Simulation summary

According to DFT-PBEsol, Ge4 Mo1 Ti1 (P2/c) (fixed TiMoSi$_4$ cell) has an electronic density of states near the Fermi level (within about 0.4 eV) of 0.429 states/eV per atom. According to DFT (r2SCAN), Al1 Bi4 Ca1 Mn2 (Pmm2) (fixed CaMgMn$_2$Bi$_4$ cell) has a maximum site-projected spin moment of 3.972 Bohr magnetons. At the PBE+U level, La3 Ni2 O8 Sr1 (Amm2) shows an E$_{form}$ of -2.89 eV per atom. At the optB88-vdW level, Lu1 O3 Y1 (P3m1) shows a computed min. direct gap of 4.186 eV. Measurements on TaC (face centered cubic, Fm-3m) find a Poisson's ratio of 0.24. According to DFT-PBEsol, WC-type TaC (P-6m2) has an elastic stiffness coefficient c$_{13}$ of 149.8 GPa, an elastic stiffness coefficient c$_{33}$ of 786.0 GPa, an elastic stiffness coefficient c$_{44}$ of 86.88 GPa, a polycrystalline Poisson's ratio ν (Hill average) of 0.296, a polycrystalline longitudinal sound velocity of 5.988 km/s and an aggregate shear-wave velocity V$_S$ of 3.222 km/s. According to DFT-PBE, Cd1 O3 Zn2 (Cmc2$_1$) (+2% isotropic strain within the (001) plane) has a longest O–neighbour distance in the first coordination sphere of 2.263 Å and a (001) out-of-plane strain of -2.132 %. At the MACE-MPA-0 (machine-learned potential) level, ScGaN2 (P3m1) (on the lattice of InGaN2) shows an elastic stiffness coefficient c$_{44}$ of 32.30 GPa, a polycrystalline Poisson's ratio ν (Hill average) of 0.280, a polycrystalline longitudinal sound velocity of 5.861 km/s, an aggregate shear-wave velocity V$_S$ of 3.238 km/s and a Θ$_D$ (elastic) of 447.5 K. According to DFT-PBE, Hf1 Se8 Sn3 (Pm-3m) (remark: doubtful: it includes the strain energy of another functional's geometry) has an E$_{form}$ of -0.31 eV per atom. At the DFT (LDA) level, Bi1 Cl6 Na1 Rb2 (P4/mmm) shows a computed min. direct gap of 1.309 eV. According to rigid-ion Morse (force field), Mg2ZrTiO6 (P4/mmm) (remark: without LO-TO splitting) has a top zone-centre optical mode of 1055 1/cm. According to SevenNet-0 (machine-learned potential), O8 Si3 Sn1 (C2/m) (-0.5% isotropic strain within the (100) plane) has an energy difference ΔE with respect to the unstrained lattice of 0.675 meV/atom and an average in-plane stress (σ$_{xx}$ + σ$_{yy}$)/2 (tensile > 0) of -2.369 GPa. At the PET-MAD-S 1.6 (machine-learned potential) level, YScAlN3 (Imm2) (+3.6% biaxial strain in the (001) plane) shows a volume per atom of 12.3 Å3/atom.